{"compound": "a shorted capacitor of tetragonal (P4mm) KNbO3 (001) between Au(001) electrodes", "system": "16 cation planes thick, ending in NbO2 below and KO above, fcc Au strained to fit the film, abrupt single-domain model, polarized toward the top interface", "method": "PBEsol on r2SCAN+rVV10 geometries", "remark": "the same calculation in HSE06 missed its lab check; sensitive to the k-mesh; a band edge is near the Fermi level in r2SCAN+rVV10, so carriers may spill into the film", "electron barrier (interface that the polarization points away from) [eV]": 0.02, "electron barrier (interface that the polarization points toward) [eV]": 1.09, "hole barrier (interface that the polarization points away from) [eV]": 1.54, "hole barrier (interface that the polarization points toward) [eV]": 0.47}
{"compound": "clean Ru(0001)", "system": "band of the bend of CH bonded to two C and O (2 modes per cell) at the reacting site after the step AlMe2(OiPr) → AlMe(OiPr)* + Me*, in-plane cell area of 1.0 nm²", "method": "rev-vdW-DF2", "remark": "not checked against measurements; the product may have lower forms", "infrared intensity (per cell, field normal to the surface) [km/mol]": 3.6}
{"compound": "TiAl3", "space_group": "I4/mmm", "system": "dissolved Rh, rich limits set by the pure elements or spontaneous vacancies, ignoring other compounds", "method": "RPBE on r2SCAN geometries", "remark": "the same calculation in r2SCAN missed its lab check; this route is in doubt", "equilibrium activation energy of diffusion by Al vacancies, from its most stable site (Ti-rich) [eV]": 2.61, "equilibrium activation energy of diffusion by Al vacancies, from its most stable site (Al-rich) [eV]": 4.56}
{"compound": "ligand exchange [Co(H2O)6]²⁺ + C6H8N3O2⁻ ⇄ [Co(C6H8N3O2)(H2O)3]⁺ + 3 H2O in aqueous medium", "system": "ligand, in any protonation state: L-histidinate", "method": "r2SCAN-D4/SMD//B3LYP-D4 with 12 explicit outer waters", "remark": "the same calculation in ωB97M-V/SMD missed its lab check; the method's mean absolute error on like measurements is 2.9 log units", "log10 of the binding constant at 25 °C": 12.4}
{"compound": "α-cristobalite SiO2 (101) with silanol number α_OH = 4.9 nm⁻² (single silanols)", "system": "C atom (in C9H24N3O3Zr; bonded to 3 H and N; one of 3 alike) of the adsorbed product of the step O-Zr(NEtMe)3* + O3 → O-Zr(NEtMe)2(NMeCHMe-OOOH)* (earlier: Zr(NEtMe)4 binds at O-H and loses NEtMe as HNEtMe), areal coverage of 0.61 per square nanometer", "method": "HSE06 ΔSCF on r2SCAN+rVV10 geometries", "remark": "its lab check passed, but had no case like this; the product may have lower forms", "core-level C 1s binding energy (from the vacuum level of the adsorbate-free surface, calibrated to one measured line) [eV]": 290.71}
{"compound": "amorphous AlOF", "system": "ligand transfer F* + Si(CH3)3(NMe2) → NMe2* + SiF(CH3)3, which hands NMe2 to a top Al atom (originally bonded to 4 F and 2 O), surface area of 1.39 nm² per cell", "method": "ωB97M-V//r2SCAN+rVV10", "remark": "r2SCAN+rVV10 missed its lab check on barriers; a lower path may exist; one site of one small amorphous model; the starting site has a lower form", "activation barrier (from the adsorbed state) [eV]": 1.62, "transition-state energy (relative to the separated reactants) [eV]": 0.87, "reverse barrier (from the adsorbed products) [eV]": 2.45, "overall barrier (largest rise from any state to a later one, desorption included) [eV]": 1.62}
{"compound": "Al2O3 (alumina)", "space_group": "R-3c", "system": "decohesion at a (01-12) layer of interstitial hydrogen atoms, corundum structure, 4.1 H/nm² (1 per primitive surface cell), charge-neutral cell, cleaved between atomic planes spaced 1.35 Å apart, both surfaces O-terminated", "method": "r2SCAN", "remark": "on a k-mesh that may miss the band edges", "calculated band gap (rigidly separated, far apart) [eV]": 1.96}
{"compound": "bare In0.5Ga0.5As (110) substrate", "system": "surface In atom (bonded to 3 As, and to Cl of the adsorbate; 0.3 Å below the adsorbate-free surface's top heavy atom) beside reacted HCl (split into Cl (on In) and H (on As)), areal coverage of 0.69 per square nanometer", "method": "r2SCAN+rVV10", "remark": "the alloy is an ordered stand-in; other products may be lower", "shortest bond length In-As [Å]": 2.63, "longest bond length In-As [Å]": 2.66, "bond length In-Cl (to the adsorbate) [Å]": 2.42}